{"formula": "LaFeSi", "sg": "P4/nmm", "xc": "DFT-r2SCAN", "bulk modulus B_0 [GPa]": 63}
{"formula": "Cs2ZnTe", "sg": "Fm-3m", "xc": "r2SCAN+rVV10", "mean atomic volume [Å³ per atom]": 43.4}
{"formula": "CaTi2O4", "sg": "Cmcm", "xc": "DFT-PBEsol", "shear modulus of elasticity [GPa]": 103, "modulus of elasticity in tension [GPa]": 263}
{"formula": "Ba2GaPS5", "sg": "Pnma", "case": "spin-restricted", "xc": "r2SCAN+rVV10", "theoretical density [g/cm^3]": 3.79, "atomization energy per atom [eV atom⁻¹]": 4.41}
{"formula": "ScGeTe4", "sg": "C2/m", "case": "(130) facet", "xc": "DFT-r2SCAN", "surface energy [J/m²]": 0.23}
{"formula": "NiVO4", "sg": "C2/m", "xc": "r2SCAN+U", "bulk modulus B_0 [GPa]": 130}
{"formula": "Sr2GdCu3O7", "sg": "Pmmm", "xc": "r2SCAN+U", "net magnetic moment μ [Bohr magnetons per atom]": 0.00}
{"formula": "BaCrN2", "sg": "Cmce", "xc": "r2SCAN+DMFT at 600 K", "minimum of the magnetic-ion character at the VBM and at the CBM (DMFT, 0 if gapless or if the gap is set by a wide band) [%]": 0.00}